Calculated properties

A self-trapped hole in B6O (R-3m) was studied in r2SCAN (remark: no self-trapped carrier was found), where its self-trapping energy equals 0.00 eV. Within r2SCAN+rVV10, a self-trapped hole polaron in olivine-type Ca2SiSe4 is found to have a self-trapping energy of 0.12 eV, a level position above the VBM of 0.66 eV and an energy cost of the lattice distortion of 0.54 eV. A self-trapped hole in alpha-BeCl2 (Ibam) was studied in r2SCAN+rVV10, where its self-trapping energy equals 0.55 eV, its level position above the VBM equals 1.93 eV and its energy cost of the lattice distortion equals 1.38 eV. Electron self-trapping in rhombohedral ordered Cd0.5Zn0.5Te (R3m, #160) was studied in r2SCAN+rVV10 (remark: no self-trapped carrier was found), where its self-trapping energy equals 0.00 eV. Within r2SCAN, electron self-trapping in tetragonal ordered In0.5Al0.5P (I-42d, #122) (remark: no self-trapped carrier was found) is found to have a self-trapping energy of 0.00 eV. Within r2SCAN, a self-trapped hole polaron in beta-Li3TaO4 is found to have a self-trapping energy of 0.82 eV, a level position above the VBM of 2.38 eV and an energy cost of the lattice distortion of 1.56 eV. Within r2SCAN+rVV10, electron self-trapping in monoclinic Ag2 Hg1 S2 Sn1 Te2 (C2, #5) (remark: no self-trapped carrier was found) is found to have a self-trapping energy of 0.00 eV. Within r2SCAN, a self-trapped hole in Ga5P3Se3 (Pmm2) is found to have a self-trapping energy of 0.03 eV, a level position above the VBM of 0.32 eV and an energy cost of the lattice distortion of 0.29 eV.